Simulation summary

ωB97X-D3(BJ) run on gas-phase protolysis Co(tmeda)Cl2 + N2H4 → Co(NH2NH)(tmeda)Cl + HCl, tmeda: tetramethylethylenediamine finished: Co-N distance (new bond in the first product) = 1.87 Å, Co-N Mayer bond order (new bond in the first product) = 0.87, Hirshfeld charge on the Co in the first product = 0.25 e, H-Cl distance (new bond in the second product) = 1.28 Å, H-Cl Mayer bond order (new bond in the second product) = 0.99
ωB97X-D3(BJ) run on gaseous Co(NH2)2⁻, triplet, anion of: diamidocobalt finished: Co-N distance (center to ligand) = 1.894 Å, N-Co-N angle = 180 degrees
ωB97X-D3(BJ) run on gaseous Co(NO)⁻, doublet, anion of: nitrosylcobalt finished: Co-N distance = 1.877 Å
ωB97X-D3(BJ) run on the gas-phase ligand exchange Co(CH2CHCH2)(CO)3 + SiH3N(CH3)2 → Co(N(CH3)2)(CO)3 + SiH3CH2CHCH2 (remark: a ground state's spin is unsure) finished: Co-N distance (new bond in the first product) = 1.85 Å, Co-N Mayer bond order (new bond in the first product) = 0.86, Hirshfeld charge on the Co in the first product = 0.07 e